{"formula": "BiCaSbO6", "sg": "P312", "xc": "r²SCAN", "electron band mass [m_0]": 0.44}
{"formula": "Sn3S4Se2", "sg": "C2/m", "case": "two-dimensional crystal, 2 layers", "xc": "GLLB-SC", "remark": "doubtful", "electron band mass [m_0]": 0.37}
{"formula": "Zn2Si2PSb2As", "sg": "C2", "xc": "GGA-PBEsol", "electron band mass [m_0]": 0.08}
{"formula": "SrBe2P2", "sg": "I4/mmm", "xc": "mTASK", "electron band mass [m_0]": 0.27}
{"formula": "Bi2LaAlO6", "sg": "R3", "xc": "GGA-PBEsol", "electron band mass [m_0]": 0.88}
{"formula": "Hf2S3Se", "sg": "Pm", "case": "sheet, 3 layers", "xc": "r2SCAN+D3(BJ)", "electron band mass [m_0]": 0.44}
{"formula": "KMgSbCl6", "sg": "P312", "xc": "HSE", "electron band mass [m_0]": 1.26}
{"formula": "Zr2Au2AlGa", "sg": "P-4m2", "xc": "r2SCAN+D3(BJ)-ATM", "electron band mass [m_0]": 0.43}
{"formula": "Hg6As3PCl4", "sg": "P1", "xc": "vdW-DF-C09", "electron band mass [m_0]": 0.30}
{"formula": "At2Br", "sg": "C2", "xc": "r2SCAN+D3(BJ)", "electron band mass [m_0]": 0.67}
{"formula": "HgMg2S2Te", "sg": "P3m1", "xc": "r²SCAN", "electron band mass [m_0]": 0.14}
{"formula": "Pb3ZrTiSnO9", "sg": "Cm", "xc": "LAK", "remark": "doubtful", "electron band mass [m_0]": 0.91}
{"formula": "OsW2Te4", "sg": "P-1", "xc": "mBEEF", "electron band mass [m_0]": 0.72}
{"formula": "NiBeMg5O8", "sg": "Immm", "xc": "HSE", "electron band mass [m_0]": 0.90}
{"formula": "Sn2ZrS5Se", "sg": "Cm", "case": "two-dimensional crystal, 2 layers", "xc": "LDA", "electron band mass [m_0]": 0.88}
{"formula": "La2Ni2O5", "sg": "P42/m", "xc": "HISS+SOC", "electron band mass [m_0]": 1.42}